Simulation summary

According to transition-state theory on RPBE with r²SCAN+rVV10's prefactor, a single Cu adatom at a B step (with a triangular microfacet), with Sn in every second site of its edge, of Cu(111) (remark: the same calculation in r2SCAN+rVV10 missed its lab check on barriers; the adatom is metastable, as it's lower once it enters or rearranges the surface; the added element's arrangement is assumed) has a rate per path of hopping along the step's foot (25 °C) of 2.4e+07 s⁻¹, a rate per path of hopping along the step's foot (100 °C) of 2.5e+08 s⁻¹, a rate per path of hopping along the step's foot (250 °C) of 3.6e+09 s⁻¹ and a rate per path of hopping along the step's foot (400 °C) of 1.6e+10 s⁻¹.